Task: estimate the CCSD(T)//ωB97X-D3(BJ) result for gaseous InMe(O2CH) (name: (formato)(methyl)indium) (remark: not checked against measurements).
Answer: vertical IP 7.81 eV, adiabatic ionization energy 6.76 eV, vertical first electron affinity 1.46 eV, adiabatic electron affinity EA_ad 1.93 eV and anion vertical detachment energy 2.40 eV

Task: estimate the rev-vdW-DF2 on r²SCAN+rVV10 geometries result for the reaction Si-O + HF → Si-F + H-O of one molecule with one Si-O bond in porous organosilicate glass (SiCOH) with two methyl groups to three Si (modelled as Si27C18O45H54) (at one 1.62 Å bond picked for a low transition state, with the attacked Si bonded to 3 O and 1 C, and the leaving O to 2 Si at an angle of 136° to the bond) (remark: barely checked against measurements; the glass is a bond-switching model; probably about 0.2 eV too low, to judge by coupled cluster on molecules; the highest of 2 saddles).
Answer: ΔE‡ (relative to the separated gas molecule and glass) 0.63 eV and activation barrier ΔE‡ referenced to the molecule's most stable precursor state at the bond 1.03 eV

Task: estimate the r²SCAN + SOC + Boltzmann transport with a constant relaxation time result for full-Heusler Ni2ZrSn (r²SCAN geometry) (remark: the same calculation in r2SCAN missed its lab check on Hall coefficients for a constant mean free path).
Answer: 295 K ordinary Hall coeff. (low field, − for electrons, + for holes) 1.84 ×10⁻¹⁰ m³/C

Task: estimate the PBE0-D3(BJ)/SMD//B3LYP-D4 result for hydrolysis of the Zr–O bond in the ZrO2 cluster model Zr(OH)3-OZr(OH)3 by H2O in aqueous solution (hydrolysis in pure water, 3 additional explicit water molecules) (remark: this method missed its lab check; the change with temperature is unreliable; the metal has fewer neighbors than in many solids, so may react far more easily than its film; the metal may hold too few waters; ωB97M-V's barriers on metals are below measured ones; forms with a further bridge, which can be much lower, were left out).
Answer: log10 of the Eyring rate constant per bond (s⁻¹) in pure water at 80 °C 6.2 and log10 of the Eyring rate constant per bond (s⁻¹) in pure water at 160 °C 7.2

Q: What does HSE06 on r²SCAN geometries give for an O atom (neighbours Zn at 1.98 Å (which has 4 O), In at 2.18 Å (6 O), In at 2.19 Å (5 O), Zn at 2.29 Å (4 O); 2.3 Å from the defect) at interstitial H (charge 0; as H on metal; nearest metals Zn at 1.7 Å, Zn at 1.8 Å, In at 3.0 Å, In at 3.1 Å and Zn at 3.2 Å) in amorphous In-Zn oxide (In:Zn = 1:1) (remark: a learned potential made the glass; the structure isn't a minimum in HSE06; this form is never the stable one in HSE06)?
A: The s-channel spin population in the atom's projector augmented-wave sphere is 0.004 electrons and the p spin population ρp inside the atom's PAW sphere is 0.129 electrons.

Q: What does r²SCAN-D4//PBE0-D3(BJ) give for the gas-phase reaction cyclo[CH(CH3)CH2CH2CH2CH2CH2] → cyclo[CH(CH3)CH2CH2CH2CHCH] + H2 (remark: not checked against measurements)?
A: The reaction enthalpy at 298 K is 124.2 kJ mol⁻¹.

Q: What does ωB97X-D3(BJ) give for gaseous ZrCl4(NCMe) (name: (acetonitrile)tetrachlorozirconium)?
A: The Hirshfeld partial charge on zirconium is 0.57 e, the Hirshfeld atomic charge of each Cl is -0.20 e and the Hirshfeld charge on the acetonitrile ligand is 0.24 e.

Task: estimate the r²SCAN result for a Si dangling bond (backed by two Si and one O) with added H near the interface of HfO2/SiO2 on Si(001) (0.5 Å above the lower Si(001)/SiO2 interface, in the Si, interface 4) (remark: one site in one model; a lower structure may be missing; the same calculation in HSE06 missed its lab check).
Answer: binding energy (positive = bound) relative to interstitial H located 6.5 Å into the Si, with the Fermi level at the Si valence band maximum 2.34 eV, Eb (relative to H_i at 6.5 Å depth in Si, EF = EV + Eg/2 of Si, positive if bound) 2.72 eV and E_bind w.r.t. interstitial H lying 6.5 Å into the Si (εF = E_CBM of Si, positive if exothermic) 2.71 eV

Q: What does RPBE//rev-vdW-DF2 give for the dissociation of adsorbed CHOH into adsorbed HCO and H on Mo(111)?
A: The Ea from the adsorbed reactant is 0.44 eV.

Task: estimate the LC-ωPBE-D3(BJ)/SMD//B3LYP-D4 result for the aqueous cleavage of the Si-Ge bond of Si(OSiH3)3-GeH3 (a cluster model of SiGe under its native oxide) by HF (3 added explicit waters, c(etchant) = 1 mol/L, along the associative path) (remark: this method missed its lab check; in ωB97M-V/SMD it lies below a neighboring minimum, so is no barrier from that side).
Answer: ΔG(separated reactants → H-transfer TS3) at 25 °C 46.7 kJ mol⁻¹

Q: What does r²SCAN on r²SCAN+rVV10 geometries give for a freestanding (111)-oriented ZrO2 thin film 5 cation layers thick, cut from the ferroelectric orthorhombic Pca2_1 phase (P ∥ c, 1 H2O(ads) per face, 46 Å² cell) (remark: not checked against measurements)?
A: The bulk energy difference ΔE, parent phase minus monoclinic (P21/c) phase is 50.0 meV per cation.

Task: estimate the r²SCAN result for an intact O2 molecule in the interstitial space of amorphous In–Ga–Zn oxide (In/Ga/Zn = 5/1/3) (charge -1, as a superoxide ion, with O bonded to In at 2.27 Å, In at 2.35 Å, and O bonded to Zn at 2.11 Å, Zn at 2.29 Å) (remark: a learned potential made the glass).
Answer: O–O bond length 1.337 angstrom, highest harmonic frequency from a partial Hessian of the defect atoms only 1119 cm⁻¹ and average Bader charge of those O atoms -0.42 e

Task: estimate the r²SCAN result for interstitial Au in AuAl (P21/m) (cell with β = 92°) (remark: not checked against measurements).
Answer: migration volume across (001) 3.3 Å3, Vineyard attempt frequency across (001) 4.2 THz and magnitude of the saddle's imaginary frequency across (001) 1.1 THz

Q: What does r²SCAN+rVV10 give for a shorted capacitor of polar (Pca21) Hf0.5Zr0.5O2 (001) between Ta-ended TaC(111) electrodes (8 cation planes thick, ordered alloy, rock-salt TaC strained to fit the film, abrupt single-domain model, polarization counted from cubic fluorite, planes counted from the interface that the polarization points away from) (remark: not checked against measurements)?
A: The cation ⟨q_Bader⟩ in cation layer 7 is 2.66 e and the cation ⟨q_Bader⟩ in cation layer 8 is 2.18 e.

Task: estimate the CCSD(T)//ωB97X-D3(BJ) result for the gas-phase dissociation AsCl2(SMe) → AsCl2 + SMe (remark: not checked against measurements).
Answer: 0 K bond dissociation energy 2.49 eV

Q: What does RPBE//rev-vdW-DF2 give for the step NH* + O* → OH* + N* on the (111) facet of Cu?
A: The E_act vs. separately adsorbed reactants is 1.50 eV.